DFT results

low-density non-crystalline InGaZnO4 (mass density 4.75 g/cm³), Zn atom (bonded to 3 O; 2.38 Å from the defect) at interstitial H (charge +1; as a hydroxyl; nearest metals Zn at 2.4 Å, Ga at 2.5 Å, Zn at 2.7 Å, Zn at 3.3 Å and Zn at 3.3 Å) by LAK on r2SCAN geometries (remark: such values missed their lab check; a learned potential made the glass; includes a lasting rearrangement of the glass) => ⁶⁷Zn quadrupole coupling constant (C_Q) 45.7 MHz